Q: What does hybrid DFT (HSE06) give for BrCl4In3Na2 [C2/m] (remark: doubtful: it includes the strain energy of another functional's geometry)?
A: The Na2In3Br5–Na2In3Cl5 mixing energy (C2/m endmembers as reference) is -1.876 meV atom⁻¹.